Simulation summary

crystal  case  functional  remark  transition level above valence band of GaAs (+1/0) [eV]
vacancy on an O site with H incorporated, near the interface of Al2O3 on GaAs(001) with As termination  1.8 Å deep in a-Al2O3 from interface 1 (top As-terminated (001) surface of GaAs)  HSE06  one site in one model; a metastable level; the glass itself may hold the carrier; its depth differs with its charge; this method missed its lab check  0.98